| Compound | Space group | System | Theory | Remark | Result |
|---|---|---|---|---|---|
| AlMo(BO₃)₂ | R3̄, No. 148 | temperature: 300 | Boltzmann equation in r2SCAN | without scattering by spins | mean phonon thermal conductivity at 300 K calculated with the r2SCAN functional 31.4 W/(m K); lowest directional κ_L at 300 K (r2SCAN, phonon BTE) 25.86 W/(m K); κ_L anisotropy (max/min) at 300 K from the r²SCAN phonon BTE 1.32 |
| Mg₅ZnGa₂ | I4/mcm, No. 140 | - | r²SCAN | - | intermediate-to-maximum principal plasma frequency ratio 1; solar absorptance of a flat surface 14 %; visible light transmission (VLT) at 10 nm film thickness 19 %; plasmonic figure of merit −ε′/ε″ at 532 nm 2.09; optical reflectivity at a wavelength of 532 nm 84 %; reflectance difference between polarizations at 532 nm 2 points |
| Ge₄Te₃Se | R3m, No. 160 | - | r2SCAN+rVV10 | - | mean atomic volume 26.4 A^3/atom |
| NaBa₂SrTi₂Ta₂O₁₂ | P4̄m2, No. 115 | - | r²SCAN | - | energy relative to competing phases 12 meV per atom; density of states at the Fermi level 0.20 per eV per atom |
| Li₂AgIn₂AlTe₆ | I4̄2d, No. 122 | - | r²SCAN | - | density 4.88 g/cm^3; energy relative to competing phases 2 meV per atom; cohesive energy of the solid 3.01 eV atom⁻¹ |
| KAg₃Au₂ | P6/mmm, No. 191 | - | r²SCAN | - | r2SCAN resistivity of a square wire of width 8 nm at 300 K 12.9 μΩ·cm |
| LiBe2BO4 | I-42m | temperature: 300 | Boltzmann equation in PET-MAD, on a structure that the potential relaxed and DFT didn't | - | κ_C/(κ_P + κ_C) at 300 K (phonon BTE, ML potential) 0.51 %; fraction of the scattering of heat-carrying phonons arising from four-phonon (4ph) processes at 300 K in a Boltzmann transport calculation with a machine learning interatomic potential (MLIP) 2.4 %; MLIP-BTE mean free path Λ_50 at 50% thermal conductivity accumulation at 300 K 92.8 nm; lattice thermal conductivity κ_a at 300 K (Boltzmann transport, ML potential) 90.36 W/(m K); bb component of the lattice thermal conductivity tensor at 300 K (BTE with MLIP force constants) 90.36 W/(m K); MLIP-based BTE lattice thermal conductivity along c at 300 K 92.05 W/(m K) |
| CaPbSe₂ | P4/mmm, No. 123 | - | phonons at Γ and the response to a field (r2SCAN+rVV10) | - | static permittivity entered in the AMSET transport calculation 41.6; effective polar-mode energy E_po 20 meV |
| Li₄YZnP₃ | R3m, No. 160 | - | r2SCAN+rVV10 | - | formation energy -0.97 eV atom⁻¹ |
| BaLaSiN3 | Cmce | - | DD-r2SCANH with spin-orbit coupling | - | calculated VBM–CBM gap 2.46 eV |
| Sc5Ge3 | P63/mcm | - | r²SCAN | - | formation energy -0.92 eV atom⁻¹ |
| Nb₂MoO₈ | P2₁/c, No. 14 | - | HSE06 | - | calculated minimum direct band gap 1.44 eV |